Task: estimate the optB88-vdW result for Hf4NbMoC4N2 (space group C2) (remark: doubtful: it includes the strain energy of another functional's geometry).
Answer: E_mix (ref. Hf4NbMoN6 and Hf4NbMoC6, both Amm2) -2.089 meV/atom